* amorphous InGaZnO4 cooled from the melt at 270 K/ps, O atom (bonded to 1 In, 1 Ga and 2 Zn; 2.51 Å from the defect) at an O vacancy holding two H (charge +2; as one H on metal and a hydroxyl; the missing O was bonded to 2 In and 2 Ga; nearest metals Ga at 1.8 Å, In at 2.0 Å, Ga at 2.4 Å, In at 2.6 Å and In at 3.7 Å): r²SCAN (remark: such values missed their lab check; a learned potential made the glass) oxygen-17 quadrupolar coupling C_Q 4.49 MHz, EFG asymmetry parameter η 0.88